DFT results

Q: What does r2SCAN give for Hg2CdF6 (P42/mnm)?
A: The EFG Vzz (Hg) is 13.6 ×10²¹ V/m², the ηQ(Hg) is 0.09, the Hg quadrupolar coupling constant CQ (absolute value) is 127 MHz and the max. NQR freq. (Hg) is 63.6 MHz.

Task: estimate the r2SCAN result for ScIrGa4Al (P4/mmm).
Answer: Ir quadrupolar coupling constant CQ (absolute value) 108 MHz and max. NQR freq. (Ir) 54.0 MHz

Task: estimate the r2SCAN result for ordered Hf₀.₅Ti₀.₅MnIrAl (P-4m2, no. 115).
Answer: EFG Vzz (Ir) 2.20 ×10²¹ V/m², ηQ(Ir) 0.99, Ir quadrupolar coupling constant CQ (absolute value) 43.5 MHz and max. NQR freq. (Ir) 25.0 MHz

Task: estimate the r2SCAN result for Ir₂AuZn₄ (Cmmm, no. 65).
Answer: Au quadrupolar coupling constant CQ (absolute value) 453 MHz and max. NQR freq. (Au) 227 MHz

Q: What does r2SCAN shifted to the HSE06 gap give for Sr₃CuRhO₆ (C2/c, no. 15)?
A: The direct absorption coefficient at 589 nm is 7.6 per μm.

Task: estimate the HSE06 result for TiGeSe3 (P-1).
Answer: computed Eg (monolayer) 1.55 eV

Q: What does r2SCAN with HSE06 band edges give for Hf on Zr's site in ZrO2 (P42/nmc) (in the growth that favours it most) (remark: further charges may be stable)?
A: The defect formation energy ΔHD,q (q = 0, EF = EV) is 0.15 eV.

Task: estimate the r2SCAN+rVV10 result for Tl2PbHg2Se4 (C2/m).
Answer: EFG Vzz (Hg) 21.9 ×10²¹ V/m² and ηQ(Hg) 0.55

Q: What does r2SCAN with spin–orbit coupling give for BaMnO₂Se (Cmcm, no. 63)?
A: The magnetocrystalline anisotropy energy per unit volume is 0.19 MJ/m³ and the magnetocrystalline energy is 0.12 meV per magnetic atom.

Task: estimate the r2SCAN+rVV10 result for KCeCoSe₃ (Cmcm, no. 63).
Answer: EFG Vzz (K) 0.40 ×10²¹ V/m², ηQ(K) 0.16, K quadrupolar coupling constant CQ (absolute value) 0.579 MHz, max. NQR freq. (K) 0.291 MHz, EFG Vzz (Co) 0.87 ×10²¹ V/m² and ηQ(Co) 0.15

Q: What does r2SCAN with spin–orbit coupling give for Ba3ScTe5 (P63/mcm) (remark: The undoped crystal's own electrons and holes change the coefficient by 10 μV/K or more up to 10²⁰ per cm³ at 300 K, up to 10²¹ at 600 K and up to 10²¹ at 900 K, and the second set's often at heavier doping and lower temperature too. Those values, of which some even have their sign reversed, hang on the overlap, and on giving electrons and holes the same relaxation time. r2SCAN can close a real gap. HSE06 gives these bands no gap)?
A: The intrinsic c-axis thermopower at 300 K is -3 μV K⁻¹ and the intrinsic c-axis thermopower at 900 K is 3 μV K⁻¹.

Task: estimate the r2SCAN result for the interface between a-Ba₀.₇Nb₀.₃O₁.₄₅ and GaN (remark: a learned potential made the glass).
Answer: mass density of the insulator 4.702 g/cc and electronic dielectric constant of the gate insulator 3.237

Task: estimate the r2SCAN with spin–orbit coupling result for FeCo₄Ni₈ (C2/m, no. 12).
Answer: orbital contribution to the Fe magnetic moment with spins oriented along [−0.07 0 1] 0.050 μ_B and orbital contribution to the Fe magnetic moment with spins oriented along [1 0 0.11] 0.051 μ_B

Q: What does r2SCAN with HSE06 band edges give for Al at the Ti position (Al_Ti) in Ti₃W(PO₄)₆ (R3, no. 146) (site 3a at 0 0 0, in the growth that favours it most) (remark: further charges may be stable)?
A: The defect formation energy ΔHD,q (q = 0, EF = EV) is 1.53 eV.

Task: estimate the r2SCAN+rVV10 result for SiTe₂ (silicon ditelluride) (I-42d, no. 122).
Answer: one-dimensional rms displacement of Si atoms at 0 K 0.052 Å and one-dimensional rms displacement of Te atoms at 0 K 0.044 Å

Task: estimate the r2SCAN result for LaPt₃Au₂ (P6/mmm, no. 191).
Answer: EFG Vzz (Au) -32.0 ×10²¹ V/m², ηQ(Au) 0.00, Au quadrupolar coupling constant CQ (absolute value) 423 MHz and max. NQR freq. (Au) 212 MHz